DFT results

formula; space group; theory; result
KBi(CO3)2; C2/c; hybrid DFT (HSE06); net magnetization 0.00 μ_B/atom
Nb2WO7F; Cmmm; r2SCAN+rVV10; net magnetization 0.00 μ_B/atom
Cs2SiI4; Fmm2; r2SCAN+rVV10; net magnetization 0.00 μ_B/atom
ordered Na0.5Li0.5NbO3; R3; PBE0; net magnetization 0.00 μ_B/atom
CdSnI4; Pmma; optB86b-vdW; formation energy from the elements -0.50 eV per atom
γ''-NbNi3; I4/mmm; DFT (r2SCAN); "density 9.26 g/cm³; ΔE vs. competing phases 7 meV atom⁻¹; cohesive energy 5.37 eV per atom; D(E_F) 0.38 per eV per atom"
NaOH·2H2O; Pmm2; r2SCAN+rVV10; net magnetization 0.00 μ_B/atom
Re3B4C; P-6m2; DFT (r2SCAN); formation energy from the elements -0.33 eV per atom